{"formula": "CoBiYS₅", "sg": "P1, triclinic", "xc": "r2SCAN+rVV10", "total magnetic moment per atom [μB/atom]": 0.00}
{"formula": "PdGeS₃", "sg": "Pnnm, orthorhombic", "xc": "rev-vdW-DF2", "total magnetic moment per atom [μB/atom]": 0.00}
{"formula": "AlIn₂AsP₂", "sg": "P1, triclinic", "xc": "r2SCAN+rVV10", "total magnetic moment per atom [μB/atom]": 0.00}
{"formula": "ZrGa₂AgO₆", "sg": "Pc, monoclinic", "xc": "r2SCAN meta-GGA", "remark": "the magnetic order is undecided", "total magnetic moment per atom [μB/atom]": 0.01}
{"formula": "GaInSr₂O₅", "sg": "Pnma, orthorhombic", "xc": "r2SCAN meta-GGA", "total magnetic moment per atom [μB/atom]": 0.00}
{"formula": "hollandite TiO2", "sg": "I4/m", "xc": "r2SCAN meta-GGA", "total magnetic moment per atom [μB/atom]": 0.00}
{"formula": "MgSc2O4", "sg": "P-1", "xc": "r2SCAN+U", "total magnetic moment per atom [μB/atom]": 0.00}
{"formula": "BiMg₃As₂P", "sg": "P3m1, trigonal", "xc": "r2SCAN+rVV10", "total magnetic moment per atom [μB/atom]": 0.00}
{"formula": "K13Fe17O32", "sg": "I-4", "xc": "HSE06 hybrid DFT", "remark": "the magnetic order is undecided", "total magnetic moment per atom [μB/atom]": 0.08}
{"formula": "AlWO5", "sg": "P21", "xc": "r2SCAN+rVV10", "remark": "the magnetic order is undecided", "total magnetic moment per atom [μB/atom]": 0.07}
{"formula": "Li2AgSiO4", "sg": "P42/m", "xc": "r2SCAN meta-GGA", "total magnetic moment per atom [μB/atom]": 0.00}
{"formula": "Sc₂SrO₂", "sg": "P4/nmm, tetragonal", "xc": "r2SCAN meta-GGA", "remark": "the magnetic order is undecided", "total magnetic moment per atom [μB/atom]": 0.03}